At the GGA-PBEsol level, the (010) facet of Sn2Si3CGe4 (space group Imm2, orthorhombic) (film thickness 7.9 Å) (remark: doubtful: it includes the strain energy of another functional's geometry) shows a specific surface energy of 0.89 J/m^2.

According to PET-MAD-S 1.6 (machine-learned potential), the (010) facet of CaAg (space group Cmcm, orthorhombic) (film thickness 5.7 Å) has a specific surface energy of 0.54 J/m^2.

According to GGA-PBE, the (001) surface of MoP4 (space group C2/c) (5.4 Å film) (remark: doubtful: it includes the strain energy of another functional's geometry) has a specific surface energy of 1.05 J/m^2.

According to EAM (force field), the (110) surface of L10 AuAg (space group P4/mmm) (8.2 Å film) has a specific surface energy of 1.04 J/m^2.

According to PET-OMAD-S (machine-learned potential), the (110) facet of α-CsCl (film thickness 14.4 Å) has a specific surface energy of 0.16 J/m^2.

At the r²SCAN level, the (110) facet of TaCo2Al (space group P4/mmm, tetragonal) (film thickness 9.8 Å) (remark: doubtful: it includes the strain energy of another functional's geometry) shows a specific surface energy of 2.61 J/m^2.

At the PET-MAD-S 1.6+D3(BJ) (machine-learned potential) level, the (100) surface of Ru2GaP (space group P21) (14.1 Å film) shows a specific surface energy of 2.65 J/m^2.

According to GGA-PBEsol, the (110) surface of Cd3SeS2 (space group Cmc21) (6.3 Å film) has a specific surface energy of 0.39 J/m^2.

According to PET-OMat-S+D3(BJ) (machine-learned potential), the (100) facet of ordered Hg0.8Zn0.2Te (space group Imm2, orthorhombic) (film thickness 4.5 Å) has a specific surface energy of 0.26 J/m^2.

According to r2SCAN+SOC, the (10-10) facet of PtBi2 (space group P31m, trigonal) (film thickness 5.8 Å) (remark: doubtful: it includes the strain energy of another functional's geometry) has a specific surface energy of 0.66 J/m^2.

According to LDA, the (001) facet of S (space group Cmmm, orthorhombic) (film thickness 7.7 Å) has a specific surface energy of 0.41 J/m^2.

At the r²SCAN level, the (11-20) facet of ordered Hg0.5Mg0.5Te (space group R3m, rhombohedral) (film thickness 9.2 Å) shows a specific surface energy of 0.26 J/m^2.